r2SCAN meta-GGA gives the (100) surface of Cu2In2Sb (space group C2/m) (17.2 Å film) a work function of 4.13 eV.

HSE06 hybrid DFT predicts that the (100) surface of Ag2CuInSe4 (silver copper indium selenide) (space group #121) (14.2 Å film) (remark: doubtful: this k-mesh is coarse for a metal) has a work function of 5.72 eV.

GGA-PBEsol gives the (100) surface of Mn-Au-Ag compound MnAu2Ag (space group #119) (4.0 Å film) a work function of 4.71 eV.

r2SCAN meta-GGA gives the (11-20) surface of SrPdSb (strontium palladium antimonide) (space group #187) (4.5 Å film) a work function of 4.11 eV.

GGA-PBEsol gives the (010) surface of La-Ru-Zn compound La6Ru2Zn (space group #12) (7.8 Å film) a work function of 2.90 eV.

N12 predicts that the (100) surface of Sr-La-In compound SrLa5In6 (space group #71) (8.3 Å film) has a work function of 2.99 eV.

WC predicts that the (001) surface of Mg-Sc-Zn compound MgScZn3 (space group #63) (6.5 Å film) has a work function of 4.19 eV.

r2SCAN meta-GGA gives the (001) surface of Co-Pt compound CoPt (space group #141) (9.4 Å film) a work function of 5.06 eV.

r2SCAN meta-GGA predicts that the (001) surface of V-Cr compound V3Cr2 (space group #139) (14.5 Å film) has a work function of 3.97 eV.

r2SCAN meta-GGA predicts that the (110) surface of Mg-Hf-Ni compound Mg3HfNi4 (space group #123) (6.5 Å film) has a work function of 4.15 eV.

HSE06 hybrid DFT gives the (100) surface of MgPd8 (space group I4/mmm) (12.4 Å film) a work function of 4.58 eV.

HSE12s predicts that the (100) surface of Zr-Co-Al compound Zr2Co2Al (space group #71) (4.0 Å film) (remark: doubtful) has a work function of 4.10 eV.

N12 gives the (001) surface of Sc-Zn-Al compound Sc3Zn4Al2 (space group #12) (14.5 Å film) a work function of 3.49 eV.

DFT-LDA gives a (100) film of TiIrAl2 (about 8 Å thick, with Pt for the outermost Al) a work function of 5.00 eV.

optPBE-vdW predicts that the (100) surface of BaMn2C2 (space group I4/mmm) (8.9 Å film) has a work function of 3.42 eV.

r2SCAN meta-GGA predicts that the (110) surface of Rh-In-Bi compound RhInBi (space group #216) (11.4 Å film) has a work function of 4.33 eV.

HSE06 hybrid DFT gives the (11-20) surface of Sc4RhAu2Ag (space group R-3m) (11.8 Å film) a work function of 3.58 eV.

GGA-PBEsol predicts that the (100) surface of Rh-Pt compound Rh3Pt (space group #139) (7.6 Å film) has a work function of 5.38 eV.

PBEsol+D3(BJ) gives the (110) surface of MgGa2 (space group I4/mmm) (10.7 Å film) a work function of 3.84 eV.

r2SCAN meta-GGA predicts that the (010) surface of orthorhombic Cu2GeSe3 (11.7 Å film) has a work function of 4.78 eV.

r2SCAN meta-GGA gives the (001) surface of NbNi4P2 (niobium nickel phosphide) (space group #136) (5.3 Å film) a work function of 4.72 eV.

GGA-PBEsol gives a thin (10-10)-oriented layer of Mg-Sc-In compound MgSc3In2 (about 9 Å thick ({211} on the underlying cubic axes), with Pb for the outermost In) a work function of 3.59 eV.

r²SCAN+SOC gives the (101) surface of Mg-La-Y compound Mg5La4Y (space group #123) (11.4 Å film) a work function of 2.96 eV.

EV93 gives the (101) surface of Pd-Zn-In compound PdZnIn4 (space group #123) (14.8 Å film) a work function of 3.50 eV.

GGA-PBEsol gives the (100) surface of Mg-La-Y compound MgLa2Y (space group #12) (13.1 Å film) a work function of 3.17 eV.

HSE06 hybrid DFT predicts that the (11-20) surface of Co-Ni-Sn compound CoNiSn4 (space group #166) (6.5 Å film) has a work function of 4.49 eV.

rev-vdW-DF2 predicts that the (100) surface of YGeS (space group #139) (7.5 Å film) has a work function of 4.90 eV.

TM predicts that the (010) surface of CrIrNi (space group P21/m) (8.3 Å film) has a work function of 5.26 eV.

GGA-PBEsol gives the (10-10) surface of Zr3O (space group R-3c) (8.1 Å film) a work function of 3.16 eV.

MS-B86bl predicts that the (11-20) surface of Sr2CuSi (space group R3m) (10.4 Å film) has a work function of 2.64 eV.

r²SCAN+rVV10 predicts that the (100) surface of La-Ni-In compound LaNi9In2 (space group #127) (12.3 Å film) has a work function of 4.54 eV.

HSE12s gives the (110) surface of TaIrGe (space group F-43m) (6.3 Å film) a work function of 4.47 eV.